Computed values

r2SCAN+rVV10 run on free-standing θ-Al2O3(001) slab (C2/m) with 6 cation layers, indexed on a 11.8 × 2.9 × 5.6 Å cell, 2×1 cell, with 2 × (O replaced by 2 F) on each face per 34 Å² cell (remark: not checked against measurements) finished: tensile surface stress along the 5.81 Å in-plane lattice vector (compression negative) = 0.06 N/m, surface stress τ transverse to the 5.81 Å unit-cell edge (τ > 0 tensile) = 0.45 N/m, absolute shear surface stress along the 5.81 Å lattice vector = 0.01 N/m
r2SCAN+rVV10 run on β-Ga2O3(010) slab in vacuum (10 cation layers, bulk space group C2/m), indices based on a 12.2 × 3.0 × 5.8 Å unit cell, F substituted for 2 O per 69 Å² on each face, 2 F per O removed (remark: not checked against measurements) finished: tensile surface stress along the 5.81 Å in-plane lattice vector (compression negative) = 1.15 N/m, surface stress τ transverse to the 5.81 Å unit-cell edge (τ > 0 tensile) = 1.06 N/m, absolute shear surface stress along the 5.81 Å lattice vector = 0.61 N/m